We ran PBEsol+D3(BJ) on SrAlGaS2Se2 (Ama2) (remark: doubtful: it includes the strain energy of another functional's geometry) and found that its ΔE_mix vs. Cccm SrGa2S2Se2 and Cccm SrAl2S2Se2 is 0.884 meV/atom.